Computed values

crystal	space group	case	theory	remark	result
Y2RhSi2	P4/mbm	-	DFT (PBEsol)	-	lowest optical-branch frequency at the BZ center (negative for an imaginary mode) 30.97 cm-1
orthorhombic Zr-Ir-Cu compound ZrIrCu	#63	at p = 15 GPa	DFT (r2SCAN)	-	lowest optical-branch frequency at the BZ center (negative for an imaginary mode) 98.06 cm-1
monoclinic indium gallium sulfide InGaS2	#11	biaxially strained by +2.4% in the (010) plane	MACE-MPA-0 (machine-learned potential)	-	lowest optical-branch frequency at the BZ center (negative for an imaginary mode) 22.77 cm-1
monoclinic ScAg3As2O8	#12	at p = 2 GPa	DFT (PBEsol)	-	lowest optical-branch frequency at the BZ center (negative for an imaginary mode) -33.85 cm-1
4H-silver	#194	biaxially strained by -1% in the (0001) plane	PET-OMAD-S (machine-learned potential)	-	lowest optical-branch frequency at the BZ center (negative for an imaginary mode) 57.98 cm-1
Hf2N	Pnnm	-	SevenNet-0 (machine-learned potential)	-	lowest optical-branch frequency at the BZ center (negative for an imaginary mode) 68.68 cm-1
rhombohedral Cu2TeI6	#148	-	HSE06+D3	-	lowest optical-branch frequency at the BZ center (negative for an imaginary mode) 32.68 cm-1
trigonal CsKAsH	#156	-	DFT (r2SCAN)	-	lowest optical-branch frequency at the BZ center (negative for an imaginary mode) 47.45 cm-1
cubic Rb3SeO4H	#215	in the Cs3SeO4H lattice	SG4	-	lowest optical-branch frequency at the BZ center (negative for an imaginary mode) 38.97 cm-1; mean clamped-ion dielectric constant 2.392; long-wavelength refractive index n_∞ averaged over polarisation directions 1.547; extraordinary minus ordinary refractive index 0.000
tetragonal Ti-Pd-Ni-Au compound TiPdNiAu	#119	-	EAM (force field)	-	lowest optical-branch frequency at the BZ center (negative for an imaginary mode) 118.5 cm-1
Sr2CaPbTe4	P2/m	+0.5% uniaxial strain along [001]	DFT (PBEsol)	-	lowest optical-branch frequency at the BZ center (negative for an imaginary mode) 39.47 cm-1; mean clamped-ion dielectric constant 8.149; long-wavelength refractive index n_∞ averaged over polarisation directions 2.855
2H-tungsten diselenide	#194	+4.5% shear deformation between [11-20] and [0001]	GFN1-xTB (tight binding)	doubtful: it relaxed to a cell whose proportions differ from the given one's by over 8%	lowest optical-branch frequency at the BZ center (negative for an imaginary mode) 19.77 cm-1